Simulation summary

SrAl4 (I4/mmm), (100) surface, 6.6 Å film / PBEsol / electronic DOS in a window of about ±0.2 eV centered on the Fermi energy: 0.572 states/eV per atom
ordered Sn<sub>0.5</sub>Ge<sub>0.25</sub>Si<sub>0.25</sub> (Cm) / rSCAN / electronic DOS in a window of about ±0.2 eV centered on the Fermi energy: 0.366 states/eV per atom
PtCoO<sub>2</sub> delafossite, (11-20)-oriented surface, 8.4 Å slab / PBEsol / electronic DOS in a window of about ±0.2 eV centered on the Fermi energy: 0.570 states/eV per atom / spin polarization near E<sub>F</sub>: -19.53 % / largest local magnetic moment (spin contribution): 1.506 μ_B
Li<sub>2</sub>AgSn<sub>2</sub>, thin (001)-oriented layer, around 10 Å in thickness, indices relative to the ordered structure's axes, outermost Li exchanged for Cd / revPBE (remark: doubtful) / electronic DOS in a window of about ±0.2 eV centered on the Fermi energy: 0.530 states/eV per atom
IrCoSi<sub>4</sub> (R-3m), (11-20)-oriented surface, 7.8 Å slab / PBE / electronic DOS in a window of about ±0.2 eV centered on the Fermi energy: 0.515 states/eV per atom
B2 CoTi (Pm-3m), (110)-oriented surface, 8.4 Å slab / r²SCAN (remark: doubtful) / electronic DOS in a window of about ±0.2 eV centered on the Fermi energy: 0.548 states/eV per atom / spin polarization near E<sub>F</sub>: 22.26 % / largest local magnetic moment (spin contribution): 1.350 μ_B
MnP-type iridium monosilicide (Pnma), (001)-oriented surface, 6.3 Å slab / PBE / electronic DOS in a window of about ±0.2 eV centered on the Fermi energy: 0.461 states/eV per atom
WReSe<sub>4</sub> (Cm), isolated sheet, 2 monolayers / optB88-vdW / electronic DOS in a window of about ±0.2 eV centered on the Fermi energy: 0.400 states/eV per atom
ZrGa<sub>3</sub> (I4/mmm), (100)-oriented surface, 9.7 Å slab / vdW-DF-cx / electronic DOS in a window of about ±0.2 eV centered on the Fermi energy: 0.597 states/eV per atom
PtNiAl<sub>2</sub> (P4/mmm), (110)-oriented surface, 8.4 Å slab / PBEsol / electronic DOS in a window of about ±0.2 eV centered on the Fermi energy: 0.487 states/eV per atom
Au (Im-3m), (111) surface, 8.4 Å film / PBEsol / electronic DOS in a window of about ±0.2 eV centered on the Fermi energy: 0.376 states/eV per atom
D03 TaW<sub>3</sub>, (110)-oriented surface, 9.0 Å slab / PBEsol (remark: doubtful) / electronic DOS in a window of about ±0.2 eV centered on the Fermi energy: 0.672 states/eV per atom
HfZrCN (P2<sub>1</sub>/m), (010)-oriented surface, 9.7 Å slab / PBEsol / electronic DOS in a window of about ±0.2 eV centered on the Fermi energy: 0.379 states/eV per atom
IrPtSi<sub>2</sub> (P2<sub>1</sub>/m), (010)-oriented surface, 5.4 Å slab / PBE / electronic DOS in a window of about ±0.2 eV centered on the Fermi energy: 0.437 states/eV per atom
TaVP<sub>2</sub> (Imm2), (100)-oriented surface, 9.6 Å slab / PBE / electronic DOS in a window of about ±0.2 eV centered on the Fermi energy: 0.661 states/eV per atom
hafnium phosphide (Fm-3m), (001)-oriented surface, 15.7 Å slab / WC / electronic DOS in a window of about ±0.2 eV centered on the Fermi energy: 0.402 states/eV per atom